Crystal, Symmetry, System, Method, Remark, Result, experimental value
CrCl3, "P3_212, No. 153", "2D sheet, 2-layer slab", rev-vdW-DF2, -, largest single-site spin moment (m_max) 2.843 μ_B, -
anhydrite (CaSO4), -, "(100) surface, 3.5 Å slab", r2SCAN, -, ionization potential (IP) 7.46 eV, -
rock salt NbC, "Fm-3m, No. 225", "(001) surface, 6.7 Å slab", r2SCAN, -, surface energy σ 1.55 J m-2, NbC (Fm-3m): mean surface energy 2.35 J/m²
β-SbO2, C2/c, "(001) surface, 6.5 Å film", PBEsol, -, WF 5.19 eV, -
ordered Ga0.5Al0.5N, "P3m1, No. 156", "(11-20) surface, 7.9 Å slab", LDA, -, ionization potential (IP) 6.03 eV, -
InGaNAs, "R3m, No. 160", "(11-20) surface, 3.6 Å slab", LDA, -, average nearest-neighbor distance 2.067 angstrom; slab thickness between the outermost nuclei 2.956 angstrom; shortest interatomic distance 1.843 angstrom, -
K2Zn6O7, "P4_2/mnm, No. 136", "(110) surface, 7.7 Å slab", MACE-MPA-0 (machine-learned potential), -, surface energy σ 0.80 J m-2, -
TaMoS2Te2, P-6m2, "Sb substituting for Mo, 1 in 4", LDA, doubtful: it includes the strain energy of another functional's geometry, ΔE_sub 3.66 eV, -
C54 TiGe2, "Fddd, No. 70", "(010) surface, 8.5 Å slab", optB88-vdW, -, mean density of states in a window of roughly ±0.2 eV centred on EF 0.537 states/eV per atom, -
LaY4N5, R-3m, -, PBE, -, unit-cell edge length a 3.520 angstrom; cell parameter along the c axis 43.33 angstrom; density ρ 6.049 g/cc; average nearest-neighbor distance 2.482 angstrom; shortest interatomic distance 2.471 angstrom, -
ZrTe5, "Cmcm, No. 63", "Mo on the Zr site, 1/6 substitution", rev-vdW-DF2, -, "unit-cell edge length a 3.952 angstrom; lattice parameter b 14.57 angstrom; cell parameter along the c axis 13.75 angstrom; ⟨dNN⟩ (dopant site, 8-fold coordination) 2.859 angstrom; relative change in volume per atom -1.325 %", -
La4MgOS6, "P6_3mc, No. 186", -, PBE, -, unit-cell edge length a 9.551 angstrom; cell parameter along the c axis 6.841 angstrom, -